When the reaction W(CO)6 → W(CO)5* + CO on amorphous SiO2 surface bearing 4.1 OH groups per nm² (lateral cell area 1.45 nm², under 10 Pa of gas) is calculated with transition-state theory on ωB97M-V//r2SCAN+rVV10 (remark: r2SCAN+rVV10 missed its lab check on sticking probabilities; one patch of a glass that a learned potential made; the slab has a lower form), the Arrhenius activation energy at 250 °C, relative to the adsorbed state is 1.19 eV, the lg(k/s⁻¹) for the reaction starting from the adsorbed state, 250 °C is 1.8, the log10 kr (reverse reaction, kr in s⁻¹) at 250 °C is 8.2 and the log10 of the reaction probability at 250 °C is -9.3.